Simulation summary

Q: What does transition-state theory on HSE06-D3(BJ)//r2SCAN+rVV10 with a ωB97M-V cluster correction give for the reaction O-H* + MoO2Cl2 → O-MoO2Cl* + HCl (first ligand exchange) on Si(100)-(2×1), with one OH and one H on each dimer, and every OH on the same side of the row (1.18 nm² cell) (remark: r2SCAN+rVV10 missed its lab check on barriers)?
A: The log₁₀ of the rate of crossing the barrier from the gas, per free site, in s⁻¹, at p = 1 Torr and T = 200 °C is 4.2, the log₁₀ of the rate of crossing the barrier from the gas, per free site, in s⁻¹, at p = 1 Torr and T = 300 °C is 3.5, the log₁₀ of the rate of crossing the barrier from the gas, per free site, in s⁻¹, at p = 1 Torr and T = 400 °C is 3.0, the log10 k (s⁻¹) for barrier crossing from the adsorbed state, 100 °C is 4.5, the log10 k (s⁻¹) for barrier crossing from the adsorbed state, 200 °C is 6.3 and the log10 k (s⁻¹) for barrier crossing from the adsorbed state, 300 °C is 7.4.

Q: What does transition-state theory on ωB97M-V//r2SCAN+rVV10 give for the etch step (*O)3Si(OH) + H2O(g) → (*O)2Si(OH)2 + *OH (H2O breaking the Si-O back bond) on SiO$_2$(101) (α-cristobalite) with a surface hydroxyl density of 4.9 nm⁻² in the form of single silanols (1.63 nm² cell) (remark: r2SCAN+rVV10 missed its lab check on barriers)?
A: The log10 of the rate per vacant site in s⁻¹ for barrier crossing from the gas phase, 1 Torr and 25 °C is -16.6, the log10 of the rate per vacant site in s⁻¹ for barrier crossing from the gas phase, 1 Torr and 250 °C is -8.9, the log10 of the rate per vacant site in s⁻¹ for barrier crossing from the gas phase, 1 Torr and 600 °C is -4.6, the log10 k (k in s⁻¹) at 25 °C, starting from the adsorbed state is -15.7, the log10 k (k in s⁻¹) at 250 °C, starting from the adsorbed state is -3.8 and the log10 k (k in s⁻¹) at 600 °C, starting from the adsorbed state is 2.6.